Calculations on the (100) surface of TaSi2C3 in I-4m2, tetragonal (4.8 Å thick film) with MS1 yield a work function φ of 4.42 eV.

Calculations on the (001) surface of Cu2Ge in P4/nmm (11.9 Å film) with GGA-PBEsol yield a work function φ of 4.69 eV.